Calculated properties

crystal & symmetry & theory & remark & result \\
\hline
Y15Ga3TeS11 & P1 & RPBE & −0.36 eV and −0.55 eV on other faces & Ead of N using RPBE -0.24 eV \\
Ca₂WTeO₈ & #13 & a fit to the RPA's screening (on r2SCAN's bands) & - & inverse screening length 1.39 Å⁻¹ \\
Ag10GaAl5F28 & P-1 & HSE06 hybrid DFT & - & calculated energy gap 3.73 eV \\
L12 ScAl₃ & - & r2SCAN meta-GGA & - & atomic volume 17.1 Å^3/atom \\